DFT results

Compound & Symmetry & Method & Remark & Result \\
\hline
orthorhombic GaRh₅Nb₄ & No. 47 & DFT-r2SCAN & - & occupation n_4d per Nb atom 4.1; centre of gravity of the occupied Nb 4d states with respect to the Fermi energy -2.59 eV; occupation n_4d per Rh atom 8.2; centre of gravity of the occupied Rh 4d states with respect to the Fermi energy -3.01 eV; occupation n_4s per Ga atom 1.1; centre of gravity of the occupied Ga 4s states with respect to the Fermi energy -7.29 eV \\
orthorhombic Ag₂CuPd₃ & No. 65 & DFT-r2SCAN & - & (ρλ)_max (worst transport axis) 12.8 ×10⁻¹⁶ Ω m² \\
monoclinic PuHg₂O₅ & No. 15 & DFT-r2SCAN & - & Pu-site μ_spin magnitude (incl. SOC) 1.56 Bohr magnetons; total spin magnetic moment with spin-orbit coupling 1.86 μB per formula unit \\
Mn3Fe2 & R-3m & DFT-r2SCAN & - & CIELAB lightness L* 78; CIE a* 5; yellowness (b*) 3; chroma in the CIE L*a*b* colour space 6 \\
Sc2AuSn & I4/mmm & DFT-r2SCAN & - & Sc-site μ_spin magnitude (incl. SOC) 0.22 Bohr magnetons \\
orthorhombic ZnPt₄La & No. 65 & DFT-r2SCAN & - & mean Bader atomic volume of lanthanum 20.0 Å³; mean Bader atomic volume of platinum 19.5 Å³; mean Bader atomic volume of zinc 11.6 Å³ \\
tetragonal Ir₃RhCa₂Si₄ & No. 115 & DFT-r2SCAN & - & (ρλ)_max (worst transport axis) 54.2 ×10⁻¹⁶ Ω m² \\
CsSn & I41/acd & DFT-r2SCAN & - & mean Bader atomic volume of cesium 43.9 Å³; mean Bader atomic volume of tin 49.7 Å³ \\
K2PtPuO6 & Fm-3m & DFT-HSE06 & In HSE06's run a moment on Pu fell from 2.06 to 0.00 μB. In many like cases that we examined, a state that kept its moment lay lower in HSE06, so this gap may be a higher state's, and far off & calculated Eg (direct) 2.15 eV \\
MnInGaO4 & Imma & r2SCAN+U & - & formation enthalpy -2.01 eV atom⁻¹ \\
orthorhombic ZnAg₂Y & No. 63 & DFT-r2SCAN & - & average net Bader charge per Y atom 1.69 e; average net Bader charge per Ag atom -0.70 e; average net Bader charge per Zn atom -0.28 e \\
monoclinic SrCrAs₂O₈ & No. 12 & r2SCAN+U & - & average net Bader charge per Sr atom 1.72 e; average net Bader charge per Cr atom 2.16 e; average net Bader charge per As atom 2.83 e; average net Bader charge per O atom -1.19 e \\
RbNiCoCl6 & P312 & r2SCAN+U+rVV10 & - & absolute difference between majority- and minority-spin VBM energies 0.27 eV; spin splitting between the conduction band edges 0.00 eV \\
orthorhombic Cr₂NiO₄ & No. 46 & DFT-r2SCAN & - & average nickel spin moment with its induced spin polarisation included 1.89 Bohr magnetons \\
rhombohedral NiY₈Se₄S₃ & No. 166 & DFT-r2SCAN & - & Y–Ni nearest-neighbor distance 2.66 Å; Y–S nearest-neighbor distance 2.77 Å; Y–Se nearest-neighbor distance 2.89 Å \\
wadsleyite (Mg2SiO4) & Imma & DFT-r2SCAN & - & occupation n_3p per Si atom 0.9; normalized first moment of the occupied Si 3p projected density of states about the VBM -4.55 eV; occupation n_2p per O atom 5.3; normalized first moment of the occupied O 2p projected density of states about the VBM -2.59 eV \\